Within optPBE-vdW, the (11-20) facet of Ni3Co3Fe [R3m] (3.7 Å thick film) is found to have a density of states N(E) averaged over approximately EF ± 0.2 eV of 1.433 states/eV per atom, a spin polarization near the Fermi level of -76.10 % and a largest local magnetic moment (spin contribution) of 2.828 μB. Within vdW-DF2, the (110) surface of Ti3GeC [Cmcm] (12.1 Å film) is found to have a density of states N(E) averaged over approximately EF ± 0.2 eV of 0.855 states/eV per atom.